Simulation summary

An O atom (neighbours Ga at 1.87 Å (which has 4 O), In at 2.09 Å (5 O), In at 2.21 Å (5 O), In at 2.54 Å (4 O); 2.4 Å from the defect) at an O vacancy (charge 0; the missing O was bonded to 2 In and 1 Ga; nearest metals Ga at 1.9 Å, In at 1.9 Å, In at 2.4 Å, Zn at 3.3 Å and Zn at 3.4 Å) in amorphous InGaZnO4 of low density (4.75 g/cm³) was studied in LAK ΔSCF on r2SCAN geometries (remark: not checked against measurements; a learned potential made the glass; the structure isn't a minimum in HSE06), where its O 1s chemical shift in binding energy, referenced to the average of all O sites in the defect-free film equals 0.56 eV.
Within HSE06 ΔSCF on r2SCAN+rVV10 geometries, an O atom (in a molecule with no bond to the surface; bonded to C and Si; one of 3 alike) of intact adsorbed SiPh(OMe)3 on amorphous SiO2 with 4.1 Si-CH3 per nm² (coverage 0.69 per nm²) (remark: not checked against measurements; one small patch, and a learned potential made the glass) is found to have a core-level O 1s binding-energy shift (relative to O bonded to C and Si in gaseous SiPh(OMe)3) of -0.80 eV.